DFT-r2SCAN predicts that Hf2PdSb3 in P-4m2 has an energy of formation of -0.54 eV per atom.

r2SCAN+rVV10 predicts that the potassium manganese tin oxide KMn$_{2}$SnO$_{6}$ in No. 40 has an energy of formation of -1.99 eV per atom.

r2SCAN+rVV10 predicts that the manganese cobalt silicide Mn$_{3}$Co$_{2}$Si$_{3}$ in No. 193 has an energy of formation of -0.40 eV per atom.

r2SCAN+rVV10 predicts that the aluminum chromium oxide AlCrO$_{3}$ in No. 148 has an energy of formation of -2.91 eV per atom.

DFT-r2SCAN gives the chromium beryllium silicide Cr$_{2}$Be$_{3}$Si in No. 63 (NSP calculation) an energy of formation of -0.17 eV per atom.

DFT-r2SCAN gives Li$_{2}$CuC$_{3}$N$_{3}$ in No. 160 an energy of formation of -0.13 eV per atom.

DFT-PBE predicts that the lead palladium fluoride PbPdF$_{6}$ in No. 148 has an energy of formation of -1.59 eV per atom.

r2SCAN+D4 predicts that SiH$_{4}$ in No. 14 has an energy of formation of 0.00 eV per atom.

DFT-PBE gives CsBiCl6 in C2/c an energy of formation of -0.99 eV per atom.

r2SCAN+rVV10 predicts that the lithium palladium platinum sulfide Li$_{2}$Pd$_{2}$PtS$_{4}$ in No. 12 has an energy of formation of -0.76 eV per atom.

DFT-PBE gives MgBaAsH in No. 157 an energy of formation of -0.82 eV per atom.

DFT-HSE06 gives the zinc platinum fluoride ZnPtF$_{6}$ in No. 148 an energy of formation of -1.87 eV per atom.

DFT-r2SCAN predicts that Rb$_{3}$Pd$_{2}$Au$_{5}$ intermetallic in No. 65 has an energy of formation of -0.25 eV per atom.

DFT-r2SCAN predicts that LaCdSn intermetallic in No. 194 has an energy of formation of -0.65 eV per atom.

r2SCAN+U predicts that MnHAsO$_{3}$ in No. 4 has an energy of formation of -1.51 eV per atom.

HSEsol gives defect chalcopyrite In$_{2}$ZnTe$_{4}$ an energy of formation of -0.48 eV per atom.

r2SCAN+U predicts that Sr2FeRuO6 in P4/mmm has an energy of formation of -2.24 eV per atom.

DFT-r2SCAN predicts that the actinium platinum silicide Ac$_{2}$Pt$_{3}$Si in No. 191 has an energy of formation of -1.18 eV per atom.

r2SCAN+U+rVV10 predicts that CoReO4 in C2/m has an energy of formation of -1.65 eV per atom.

DFT-r2SCAN predicts that Bi$_{3}$B$_{2}$F$_{15}$ in No. 111 has an energy of formation of -2.75 eV per atom.

DFT-r2SCAN gives RuPtAl$_{2}$ intermetallic in No. 225 an energy of formation of -0.97 eV per atom.

r2SCAN+D4 gives AsCl$_{4}$Br in No. 1 an energy of formation of -0.60 eV per atom.

DFT-PBE predicts that ErPdPt$_{2}$ intermetallic in No. 123 has an energy of formation of -1.01 eV per atom.

r2SCANh predicts that the lithium barium tin nitride Li$_{4}$Ba$_{3}$Sn$_{2}$N$_{6}$ in No. 12 has an energy of formation of -0.51 eV per atom.